{"compound": "the reaction BCl* → B* + Cl* on Ni(111)", "method": "optB88-vdW//rev-vdW-DF2", "remark": "the same calculation in rev-vdW-DF2 missed its lab check", "reaction barrier measured from the adsorbed reactant [eV]": 1.27}
{"compound": "short-circuited Au(001)/KNbO3(001)/Au(001) capacitor with a tetragonal P4mm film", "system": "17 cation planes thick, ending in NbO2, fcc Au strained to fit the film, abrupt single-domain model, at the interface that the polarization points away from", "method": "r2SCAN+rVV10", "remark": "not checked against measurements", "number of contacts per unit area between film Nb and electrode Au atoms [per nm²]": 6.3, "shortest contact distance between film Nb and electrode Au atoms [Å]": 2.97, "average length of interfacial contacts between Nb atoms of the film and Au atoms of the electrode [Å]": 2.97}